DFT results

Compound; Space group; System; Functional; Total energy per atom referenced to zero strain [meV atom⁻¹]; Uniaxial stress σ (positive in tension) [GPa]
Fr4Na4Te3Se; I4mm; +1% [110] uniaxial strain; r2SCAN+D3(BJ); 0.342; 0.247
Hf2N2S; Immm; -1.2% [010] uniaxial strain; PET-OMat-S (machine-learned potential); 1.501; -2.445